{"compound": "an extra Rh atom in amorphous Na2Si2O5", "system": "charge 0, mean over cells", "method": "r2SCAN", "remark": "not checked against measurements; a learned potential made the glass", "energy barrier to migrate 10 Å from the most stable site [eV]": 1.63}
{"compound": "Ir interstitial in a-LaAlO3", "system": "charge q = 0, average of all cells", "method": "r2SCAN", "remark": "not checked against measurements; a learned potential made the glass", "energy barrier to migrate 10 Å from the most stable site [eV]": 1.87}
{"compound": "single Ga impurity atom in glassy SiOₓ with x = 1.75", "system": "charge q = +1, average of all cells", "method": "HSE06 on r2SCAN geometries", "remark": "not checked against measurements; the glass is a bond-switching model", "energy barrier to migrate 10 Å from the most stable site [eV]": 0.65}
{"compound": "Mo interstitial in a-ZnSnO3", "system": "charge q = +5, average of all cells", "method": "DD-PBE0 on r2SCAN geometries", "remark": "not checked against measurements; a learned potential made the glass; charge or spin leaves the guest in some cells; an electronic state is unsure; a saddle is unconfirmed; a lower path may be missing", "energy barrier to migrate 10 Å from the most stable site [eV]": 8.02}